monoclinic YScO4 (yttrium scandium oxide) (Cm), (010) facet, 8.9 Å thick; HISS; ionization potential: 5.69 eV
Al2AsSb (P3m1), (11-20) surface, 10.4 Å film; HSE12; ionization potential: 5.52 eV
α-TeVO4, (001) facet, 6.0 Å thick; r2SCAN; ionization potential: 5.16 eV
InGa2As2Sb (Imm2), (100) surface, 4.2 Å film; PBEsol; ionization potential: 5.05 eV